CsNa₂H₃ (Immm, #71), (010) facet, 9.5 Å film / mBEEF (remark: doubtful: it includes the strain energy of another functional's geometry) / surface energy γ: 0.20 J m-2
VMnGa (I4mm, #107), (110) facet, 12.6 Å film / GGA-PBEsol / surface energy γ: 1.90 J m-2
HCdOF (Pmn21), (100) surface, 12.1 Å film / SevenNet-l3i5 (machine-learned potential) / surface energy γ: 0.61 J m-2
La₃NPBi (P2₁/m, #11), (010) facet, 6.5 Å film / r2SCAN+SOC (remark: doubtful: it includes the strain energy of another functional's geometry) / surface energy γ: 1.00 J m-2
MgBeSe₂ (I-42d, #122), (110) facet, 4.0 Å film / HSE / surface energy γ: 0.37 J m-2
ThZrTiO₆ (Cm, #8), (010) facet, 3.9 Å film / SevenNet-0 (machine-learned potential) / surface energy γ: 0.71 J m-2
RhPt₄Al₅ (P4/m, #83), (110) facet, 19.1 Å film / optPBE-vdW (remark: doubtful: it includes the strain energy of another functional's geometry) / surface energy γ: 1.60 J m-2
Zr2IrZn (P21/m), (010) surface, 8.6 Å film / PET-OMat-S (machine-learned potential) / surface energy γ: 1.70 J m-2